Within r2SCAN+rVV10, Rb3KW2S8 (space group P-3m1) is found to have a formation energy of -1.09 eV/atom.
Within DFT (r2SCAN), Sc$_{4}$RuRh$_{3}$ (space group No. 47) is found to have a formation energy of -0.98 eV/atom.
Within r2SCAN+rVV10, Ca$_{3}$NiSb$_{3}$ (space group No. 12) is found to have a formation energy of -0.88 eV/atom.
RbAgPo (space group No. 194) was studied in r2SCAN+rVV10, where its formation energy equals -0.60 eV/atom.